First-principles data

According to DFT-r2SCAN, a film of Rh₃Ta on amorphous alumina (remark: a learned potential made the glass; this method failed a lab check: effective work function on HfO₂) has an effective metal work function of 4.56 eV.